Computed values

Q: What does PET-OMat-S (machine-learned potential) give for orthorhombic Be₂Cd₃Te₅ (space group Imm2) (remark: without LO-TO splitting)?
A: The highest phonon wavenumber at q = 0 (without LO–TO splitting) is 430 cm⁻¹.

Q: What does HSE06 give for orthorhombic Au₃AgPd₂Cr₂ (space group Fmmm)?
A: The heat of formation is -0.20 eV per atom.

Q: What does PBE0 give for monoclinic Zn₄Cd₂Mg₆Te₃Se₉ (space group Pm) (at the lattice parameters of Mg₆Cd₂Zn₄Te₃S₉)?
A: The computed smallest direct gap is 1.913 eV and the median energy of optical transitions is 6.958 eV.

Task: estimate the PBEsol+D3 result for triclinic Rb₂Sb₂TeSe₃ (space group P1).
Answer: computed smallest direct gap 1.411 eV

Task: estimate the r2SCAN result for trigonal Zn₃Cd₃Se₅Te (space group P3m1) ((0001) plane strained biaxially by +0.8%) (remark: doubtful: two programs disagree under PBEsol).
Answer: hole effective mass mh* harmonically averaged over directions 0.314 m_0

Task: estimate the rVV10 result for triclinic C₆H₁₈N₈O₆S₂ (space group P1̄) ((001) plane strained biaxially by -1.2%).
Answer: elastic strain energy 0.296 meV atom⁻¹ and average in-plane normal stress (+ tensile, − compressive) -0.494 GPa

Task: estimate the r2SCAN result for a two-dimensional structure of arsenic(III) selenide (remark: without LO-TO splitting).
Answer: highest phonon wavenumber at q = 0 (without LO–TO splitting) 261 cm⁻¹

Task: estimate the HSE06 result for rhombohedral AlCu₄Ni₂ (space group R3m) (remark: doubtful).
Answer: near-EF spin polarization -10.63 %

Q: What does PBEsol+DMFT give for monoclinic Pd₂PtSe₆ (space group C2/m)?
A: The largest screened d-shell local moment in the paramagnetic phase is 0.038 μ_B, the max. d-shell μ_inst is 0.951 μ_B and the quasiparticle mass enhancement is 1.029.

Task: estimate the r2SCAN result for tetragonal CuSrO₂ ([001] axis strained uniaxially by -1.5%).
Answer: average volume per atom 13.0 Å^3/atom

Q: What does HSE06+D3 give for triclinic C₅H₁₀N₁₀O₂ (space group P1̄)?
A: The distance from H to its farthest first-shell neighbor is 1.093 Å.

Q: What does PBEsol+DMFT give for rhombohedral CrCuTe₂ (space group R3̄m) (8 GPa)?
A: The largest screened d-shell local moment in the paramagnetic phase is 2.423 μ_B and the max. d-shell μ_inst is 2.874 μ_B.

Task: estimate the MACE-MPA-0 (machine-learned potential) result for ZnPbO3 (space group R32) (R32 order with 57% unlike pairs).
Answer: ΔE relative to the R3c configuration 5.003 meV atom⁻¹

Task: estimate the AM05 result for wurtzite cadmium(II) oxide (space group P6₃mc) ([112̄0] axis strained uniaxially by -2%).
Answer: lowest Γ-point phonon frequency excluding acoustic modes (imaginary reported as negative) 53.75 cm⁻¹

Q: What does MACE-MPA-0 (machine-learned potential) give for tetragonal Ni₆FeGe (space group P4/mmm) (remark: without LO-TO splitting)?
A: The highest phonon wavenumber at q = 0 (without LO–TO splitting) is 266 cm⁻¹.

Q: What does LDA give for rhombohedral Zn₂Au₄ScMg (space group R3̄m) (R3̄m atomic arrangement with 50% mixed pairs) (remark: doubtful: it includes the strain energy of another functional's geometry)?
A: The relative energy vs. the R3̄m ordering with 100% heteroatomic pairs is 34.91 meV atom⁻¹.